DFT results

Formula, Symmetry, System, Functional, Remark, Result
NbWMo2Se8, Pmm2, "point defect V_Mo (q = 0) (site 1 of 2), 24-atom simulation cell", LAK, -, DOS near E_F (about ±0.4 eV) 0.534 states/eV per atom
HfZrNbN3, Imm2, "point defect Ta_Nb, 11.1% Ta doping", DFT-PBE, -, DOS near E_F (about ±0.4 eV) 0.345 states/eV per atom
TaNbAl6, C2/m, -, DFT-PBEsol, -, DOS near E_F (about ±0.4 eV) 0.175 states/eV per atom
GeSi9C4, Cm, "Ga substituting for Si (site 4 of 9), 1 in 18", GFN1-xTB (tight binding), -, DOS near E_F (about ±0.4 eV) 0.145 states/eV per atom
SnCuO2, -, "point defect Sb_Cu in a sheet, 11.1% Sb doping", DFT-PBE, -, DOS near E_F (about ±0.4 eV) 0.205 states/eV per atom
ordered Zr0.4Ti0.6N, R-3m, "point defect O_N (next to 6 Ti), 6.67% O doping", DFT (LDA), -, DOS near E_F (about ±0.4 eV) 0.391 states/eV per atom
TaMoS3Se, P3m1, -, r2SCAN+rVV10, -, DOS near E_F (about ±0.4 eV) 0.327 states/eV per atom
Si4C, I-4m2, "point defect Sb_Si (site 5 of 5), 6.25% Sb doping", DFT-PBEsol, -, DOS near E_F (about ±0.4 eV) 0.164 states/eV per atom
CoNi2S4, I4_1/amd, "point defect Ni_Co (q = 0), 28-atom simulation cell", DFT-PBE, -, DOS near E_F (about ±0.4 eV) 0.569 states/eV per atom
NbMoSe2S2, P3m1, "point defect Mo_Nb (q = 0), 24-atom simulation cell", PBE+D3(BJ), doubtful, DOS near E_F (about ±0.4 eV) 0.323 states/eV per atom
alpha-SnO, P4/nmm, under -0.75% of biaxial strain in the (001) plane, DFT-r2SCAN, -, DOS near E_F (about ±0.4 eV) 0.034 states/eV per atom
HfZrCN, R3m, at a (0001) biaxial strain of +2%, DFT-PBE, -, DOS near E_F (about ±0.4 eV) 0.253 states/eV per atom
"thiospinel cobalt(II,III) sulfide", -, "point defect Ni_Co (4-fold site), 16.7% Ni doping", DFT-r2SCAN, -, DOS near E_F (about ±0.4 eV) 0.564 states/eV per atom
hexagonal nickel monotelluride, -, "point defect V_Ni (q = 0), 32-atom simulation cell", DFT-PBEsol, -, DOS near E_F (about ±0.4 eV) 0.608 states/eV per atom
Ta3Ti2C5, C2/m, "point defect V_C (q = 0) (site 3 of 3), 30-atom simulation cell", DFT (LDA), -, DOS near E_F (about ±0.4 eV) 0.301 states/eV per atom
In2TeP, R-3m, -, DFT-PBE, -, DOS near E_F (about ±0.4 eV) 0.254 states/eV per atom
rutile vanadium(IV) oxide, -, -, DFT-PBEsol, -, DOS near E_F (about ±0.4 eV) 0.537 states/eV per atom; degree of spin polarisation around E_F 71.43 %; highest spin moment of any atom 1.016 μB
PtHg4, Im-3m, "point defect Mg_Hg, 25% Mg doping", DFT (LDA), -, DOS near E_F (about ±0.4 eV) 0.169 states/eV per atom
SrIrP, P2_13, -, DFT-PBEsol, -, DOS near E_F (about ±0.4 eV) 0.243 states/eV per atom
WMo3Ge4Si4, P4mm, "point defect V_Si (q = 0) (next to 4 Ge, 5 Mo and 1 Si), 24-atom simulation cell", DFT-r2SCAN, -, DOS near E_F (about ±0.4 eV) 0.382 states/eV per atom
W2MoGe2Si4, Fmm2, "point defect Ti_W (next to 2 Ge and 8 Si), substitution level 1/6", optB88-vdW, -, DOS near E_F (about ±0.4 eV) 0.245 states/eV per atom
CrTaC2, P-6, -, r2SCAN+rVV10, -, DOS near E_F (about ±0.4 eV) 0.414 states/eV per atom
TeSe3, Cmmm, -, DFT-PBEsol, -, DOS near E_F (about ±0.4 eV) 0.546 states/eV per atom; ΔH_mix from the Cmmm end members Te and Se -8.657 meV/atom
silver iron oxide, R-3m, -, revTPSS, -, DOS near E_F (about ±0.4 eV) 0.568 states/eV per atom; degree of spin polarisation around E_F -89.32 %; highest spin moment of any atom 1.005 μB
FeAl2B6, R-3m, "point defect Ge_Al, 25% Ge doping", DFT (LDA), -, DOS near E_F (about ±0.4 eV) 0.279 states/eV per atom; degree of spin polarisation around E_F 16.03 %; net spin magnetic moment per cell 2.896 μB; highest spin moment of any atom 1.621 μB
La3Pd2, R-3, -, DFT-PBE, -, DOS near E_F (about ±0.4 eV) 1.086 states/eV per atom
face-centered cubic zinc metal, -, -, DFT-PBE, -, DOS near E_F (about ±0.4 eV) 0.329 states/eV per atom
gold, -, "point defect Ga_Au, 6.25% Ga doping", DFT-PBE, "doubtful: the k-mesh, or the interpolation on it, may be too coarse", DOS near E_F (about ±0.4 eV) 0.315 states/eV per atom
Ti2IrPtSi4, Pm, "point defect Sc_Ti (site 2 of 2), 25% Sc doping", DFT-PBE, -, DOS near E_F (about ±0.4 eV) 0.498 states/eV per atom
LaB12Pb, P4/mmm, "point defect V_B (q = 0) (site 1 of 3), 28-atom simulation cell", DFT-PBEsol, -, DOS near E_F (about ±0.4 eV) 0.155 states/eV per atom
WAl12, Im-3, "Ga substituting for Al, 1 in 24", optB86b-vdW, -, DOS near E_F (about ±0.4 eV) 0.329 states/eV per atom
Hf5GaSn3, P6_3/mcm, "point defect Sc_Hf (8-fold site), substitution level 1/20", DFT-PBEsol, -, DOS near E_F (about ±0.4 eV) 0.576 states/eV per atom